Task: estimate the harmonic transition-state theory on r²SCAN+rVV10//rev-vdW-DF2 result for the reaction SiCl2I* → SiClI* + Cl* on Ni/Si-terminated NiSi(111) (remark: the same calculation in rev-vdW-DF2 missed its lab check on barriers; the surface itself rearranges; a bond is so stretched that an adsorbate may be little more than its pieces).
Answer: log10 of the reverse reaction rate per site in s⁻¹ at unit coverages and 300 °C 1.9

Task: estimate the harmonic transition-state theory on RPBE//rev-vdW-DF2 result for the reaction BH3* + F* → BH2* + HF* on Mo(110) precovered with 10.7 F per nm² (1.12 nm² cell) (remark: the layer rearranges into a higher form than its reference, and a lower one may exist; an adsorbed state may be short-lived; the layer has a lower arrangement that the search missed).
Answer: log10 of the reverse reaction rate per site in s⁻¹ at unit coverages and 300 °C 4.9

Q: What does harmonic transition-state theory on r²SCAN+rVV10//rev-vdW-DF2 give for CH$_{3}$N(a) → CH$_{3}$(a) + N(a) on the Si-terminated (112) face of the tetragonal polymorph of MoSi$_{2}$ (remark: the same calculation in rev-vdW-DF2 missed its lab check on barriers; the surface itself rearranges)?
A: The log10 of the reverse reaction rate per site in s⁻¹ at unit coverages and 300 °C is -12.5.

Q: What does harmonic transition-state theory on rev-vdW-DF2 give for the dissociation step CN(a) → C(a) + N(a) on Rh(111) with a pre-existing adlayer of 4.0 C atoms per nm² (supercell area of 1.01 nm²) (remark: this method missed its lab check on clean surfaces' barriers)?
A: The log10 of the reverse reaction rate per site in s⁻¹ at unit coverages and 300 °C is -0.1.

Q: What does harmonic transition-state theory on r²SCAN+rVV10//rev-vdW-DF2 give for the reaction H2* → 2 H* on Ru(0001) precovered with 2.5 chd per nm² (1.59 nm² cell, chd: 1,3-cyclohexadiene) (remark: the same calculation in rev-vdW-DF2 missed its lab check on clean surfaces' barriers)?
A: The log10 of the reverse reaction rate per site in s⁻¹ at unit coverages and 300 °C is 6.7 and the log10 of the reactive sticking probability at 300 °C, assuming no blocking by the layer is 0.0.

Task: estimate the harmonic transition-state theory on r²SCAN+rVV10//rev-vdW-DF2 result for the reaction AlCpCl* → Al(Cp)* + Cl* on Al-terminated RuAl(100) (remark: the same calculation in rev-vdW-DF2 missed its lab check on barriers; a lower minimum than the products' lies just after the saddle).
Answer: log10 of the reverse reaction rate per site in s⁻¹ at unit coverages and 300 °C 13.1

Task: estimate the harmonic transition-state theory on r²SCAN+rVV10//rev-vdW-DF2 result for SiI$_{2}$OCH(CH$_{3}$)$_{2}$* → CH$_{3}$CH(CH$_{3}$)O* + SiI$_{2}$* on the Si-terminated C49-TiSi$_{2}$(021) surface (a < c < b) (remark: the same calculation in rev-vdW-DF2 missed its lab check on barriers; an adsorbate has partly split).
Answer: log10 of the reverse reaction rate per site in s⁻¹ at unit coverages and 300 °C 4.4

Q: What does harmonic transition-state theory on r²SCAN+rVV10//rev-vdW-DF2 give for the surface reaction Mo(NH3)(CO)2(ads) → Mo(CO)2(ads) + NH3(ads) on Mo/N-terminated β-Mo2N(001) (remark: the same calculation in rev-vdW-DF2 missed its lab check on barriers; the surface itself rearranges; the program warned about an electronic state)?
A: The log10 of the reverse reaction rate per site in s⁻¹ at unit coverages and 300 °C is 3.0.

Task: estimate the harmonic transition-state theory on rev-vdW-DF2 result for Cl loss from adsorbed SiCl$_{2}$ to give SiCl* and Cl* on the Co/Si termination of CoSi(100) after preadsorption of 10.2 O atoms nm⁻² (supercell area of 1.17 nm²) (remark: this method missed its lab check on clean surfaces' barriers; the surface itself rearranges; the layer rearranges into a lower form than its reference; an adsorbed state may be short-lived; the layer has a lower arrangement that the search missed; the saddle has no imaginary mode on a rigid slab; may include a further rebuilding of the surface; may be too fast, as any rise to the separated fragments isn't counted).
Answer: log10 of the reverse reaction rate per site in s⁻¹ at unit coverages and 300 °C 6.3

Q: What does harmonic transition-state theory on rev-vdW-DF2 give for the reaction Ti(NH3)Cl3* → Ti(NH3)Cl2* + Cl* on N/Ti-terminated TiN(100) (remark: this method missed its lab check on barriers; a lower minimum than the products' lies just after the saddle)?
A: The log10 of the reverse reaction rate per site in s⁻¹ at unit coverages and 300 °C is 10.8.

Task: estimate the harmonic transition-state theory on r²SCAN+rVV10//rev-vdW-DF2 result for SiI$_{3}$N(CH$_{3}$)$_{2}$(a) → SiI$_{2}$N(CH$_{3}$)$_{2}$(a) + I(a) on the Si-terminated (10$\bar{1}$2) face of TaSi$_{2}$ (remark: the same calculation in rev-vdW-DF2 missed its lab check on barriers; the surface itself rearranges).
Answer: log10 of the reverse reaction rate per site in s⁻¹ at unit coverages and 300 °C -5.7

Q: What does harmonic transition-state theory on rev-vdW-DF2 give for the reaction CCH2CH2CCCH2CHC* → CCH2CH2C* + CCH2CHC* on Ir(211) precovered with 3.7 O per nm² (1.09 nm² cell) (remark: this method missed its lab check on clean surfaces' barriers)?
A: The log10 of the reverse reaction rate per site in s⁻¹ at unit coverages and 300 °C is 0.8.

Q: What does harmonic transition-state theory on RPBE//rev-vdW-DF2 give for the reaction CuCl* + Al* → AlCl* + Cu* on Al-terminated θ-CuAl2(001) precovered with 15.7 Al per nm² (1.46 nm² cell) (remark: the surface itself rearranges; an adsorbed state may be short-lived; the barrier may be too low, as DFT didn't follow the whole path; only an estimate, as no saddle converged)?
A: The log10 of the reverse reaction rate per site in s⁻¹ at unit coverages and 300 °C is 5.0.

Q: What does harmonic transition-state theory on r²SCAN+rVV10//rev-vdW-DF2 give for Al(C$_{2}$H$_{5}$)$_{3}$* + TiBr$_{4}$* -> Al(C$_{2}$H$_{5}$)$_{3}$Br* + TiBr$_{3}$* on γ-TiAl(110) with Al termination (remark: the same calculation in rev-vdW-DF2 missed its lab check on barriers; the energy of spin polarization is rev-vdW-DF2's; the saddle is only one stage's, and another may be higher; DFT didn't follow the whole path; the slab's lower magnetic state isn't used)?
A: The log10 of the reverse reaction rate per site in s⁻¹ at unit coverages and 300 °C is 10.0.

Q: What does harmonic transition-state theory on r²SCAN+rVV10//rev-vdW-DF2 give for PtF$_{2}$* + H* → PtF* + HF* on the Si-terminated PtSi(011) surface (b < a < c) (remark: the same calculation in rev-vdW-DF2 missed its lab check on barriers; only an estimate, as no saddle converged; further bonds break past the saddle)?
A: The log10 of the reverse reaction rate per site in s⁻¹ at unit coverages and 300 °C is 1.4.

Q: What does harmonic transition-state theory on r²SCAN+rVV10//rev-vdW-DF2 give for the fragmentation of adsorbed Nb(CH$_{3}$)$_{3}$ into Nb(CH$_{3}$)$_{2}$ and CH$_{3}$ adspecies on Si-terminated NbSi$_{2}$(10$\bar{1}$2) (remark: the same calculation in rev-vdW-DF2 missed its lab check on barriers; a bond is so stretched that an adsorbate may be little more than its pieces; an earlier saddle may be higher; only an estimate, as no saddle converged)?
A: The log10 of the reverse reaction rate per site in s⁻¹ at unit coverages and 300 °C is 4.0.

Q: What does harmonic transition-state theory on rev-vdW-DF2 give for the elementary step *SiO → *O + *Si on the Si-terminated tetragonal WSi$_{2}$(112) surface (remark: this method missed its lab check on barriers; the surface itself rearranges)?
A: The log10 of the reverse reaction rate per site in s⁻¹ at unit coverages and 300 °C is 9.6.

Task: estimate the harmonic transition-state theory on RPBE//rev-vdW-DF2 result for SiCl$_{3}$I(a) → SiCl$_{3}$(a) + I(a) on the Si-terminated (110) face of Mo$_{3}$Si (remark: DFT didn't follow the whole path).
Answer: log10 of the reverse reaction rate per site in s⁻¹ at unit coverages and 300 °C -0.5 and log10 of the reaction probability per incident gas molecule at 300 °C -9.4

Task: estimate the harmonic transition-state theory on rev-vdW-DF2 result for the reaction Co(tmeda)Cl* → CoCl* + tmeda* on Al/Co-terminated CoAl(110) (tmeda: tetramethylethylenediamine) (remark: this method missed its lab check on barriers; the program warned about an electronic state; only an estimate, as no saddle converged).
Answer: log10 of the reverse reaction rate per site in s⁻¹ at unit coverages and 300 °C 8.7

Task: estimate the harmonic transition-state theory on RPBE//rev-vdW-DF2 result for the reaction Si3H8* + I* → SiH3SiH2SiH2* + HI* on Si-terminated ZrSi2(021) (axes c < a < b) (remark: the barrier may be too low, as DFT didn't follow the whole path).
Answer: log10 of the reverse reaction rate per site in s⁻¹ at unit coverages and 300 °C 3.8

Q: What does harmonic transition-state theory on r²SCAN+rVV10//rev-vdW-DF2 give for the elementary step Al(CH$_{3}$)$_{3}$Cl* + Rh(CO)$_{2}$* → Al(CH$_{3}$)$_{2}$Cl* + Rh(CH$_{3}$)(CO)$_{2}$* on Al/Rh-terminated RhAl(110) (remark: the same calculation in rev-vdW-DF2 missed its lab check on barriers)?
A: The log10 of the reverse reaction rate per site in s⁻¹ at unit coverages and 300 °C is 3.8.

Q: What does harmonic transition-state theory on optB88-vdW//rev-vdW-DF2 give for the elementary step Al(CH$_{3}$)$_{2}$Cl* + IrF$_{6}$* → Al(CH$_{3}$)$_{2}$ClF* + IrF$_{5}$* on Al/Ir-terminated IrAl(110) (remark: the same calculation in rev-vdW-DF2 missed its lab check on barriers; further bonds break past the saddle)?
A: The log10 of the reverse reaction rate per site in s⁻¹ at unit coverages and 300 °C is -10.6.

Task: estimate the harmonic transition-state theory on optB88-vdW//rev-vdW-DF2 result for the reaction Ni(iPr-dad)2* + O* → Ni(CH3CH(CH3)NCHCHNC(CH3)CH3)(iPr-dad)* + OH* on Ni(111) (iPr-dad: 1,4-diisopropyl-1,4-diazabutadiene) (remark: the same calculation in rev-vdW-DF2 missed its lab check on barriers).
Answer: log10 of the reverse reaction rate per site in s⁻¹ at unit coverages and 300 °C -1.1

Task: estimate the harmonic transition-state theory on r²SCAN+rVV10//rev-vdW-DF2 result for RuO$_{2}$* → RuO* + O* on Ru/Si-terminated RuSi(110) with the CsCl structure (remark: the same calculation in rev-vdW-DF2 missed its lab check on barriers; the barrier may be too low, as DFT didn't follow the whole path; the barrier may be far too high, as the path may not begin at the reactant's lowest pose).
Answer: log10 of the reverse reaction rate per site in s⁻¹ at unit coverages and 300 °C 6.0 and log10 of the reaction probability per incident gas molecule at 300 °C 0.0

Q: What does harmonic transition-state theory on RPBE//rev-vdW-DF2 give for the reaction Al(CH3CH(CH2)CH3)2(CH2CHCH2)* → Al(CH3CH(CH2)CH3)(CH2CHCH2)* + CH3CH(CH2)CH3* on Al/Ni-terminated NiAl(110) (remark: the barrier may be far too high, as the path may not begin at the reactant's lowest pose)?
A: The log10 of the reverse reaction rate per site in s⁻¹ at unit coverages and 300 °C is 6.1 and the log10 of the reaction probability per incident gas molecule at 300 °C is -13.3.

Task: estimate the harmonic transition-state theory on RPBE//rev-vdW-DF2 result for the decomposition of adsorbed Al(CH$_{3}$CH(CH$_{2}$)CH$_{3}$)I2 to surface-bound Al(CH$_{3}$CH(CH$_{2}$)CH$_{3}$)I and one I adatom on the Al-terminated (110) surface of Al$_{3}$Ti.
Answer: log10 of the reverse reaction rate per site in s⁻¹ at unit coverages and 300 °C 10.5 and log10 of the reaction probability per incident gas molecule at 300 °C 0.0

Q: What does harmonic transition-state theory on optB88-vdW//rev-vdW-DF2 give for the elementary step AlH$_{3}$Br* + ScBr$_{2}$* → AlH$_{2}$Br* + ScHBr$_{2}$* on Al/Sc-terminated Al$_{3}$Sc(111) (remark: the same calculation in rev-vdW-DF2 missed its lab check on barriers; further bonds break past the saddle)?
A: The log10 of the reverse reaction rate per site in s⁻¹ at unit coverages and 300 °C is 10.1.

Task: estimate the harmonic transition-state theory on RPBE//rev-vdW-DF2 result for Si$_{2}$H$_{6}$(ads) → 2 SiH$_{3}$(ads) on CoSi$_{2}$(111) with Si termination.
Answer: log10 of the reverse reaction rate per site in s⁻¹ at unit coverages and 300 °C -6.4 and log10 of the reaction probability per incident gas molecule at 300 °C -14.1

Task: estimate the harmonic transition-state theory on rev-vdW-DF2 result for the surface reaction NiCl$_{2}$* + SiCl$_{3}$* ⟶ NiCl* + SiCl$_{4}$* on the Si-terminated NiSi$_{2}$(111) slab (remark: this method missed its lab check on barriers; only an estimate, as no saddle converged; further bonds break past the saddle).
Answer: log10 of the reverse reaction rate per site in s⁻¹ at unit coverages and 300 °C 8.2

Q: What does harmonic transition-state theory on RPBE//rev-vdW-DF2 give for W((CH$_{3}$)$_{3}$CN)* → W* + (CH$_{3}$)$_{3}$CN* on W(110) (remark: the saddle has no imaginary mode on a rigid slab; the path may not begin at the reactant's pose)?
A: The log10 of the reverse reaction rate per site in s⁻¹ at unit coverages and 300 °C is 2.1.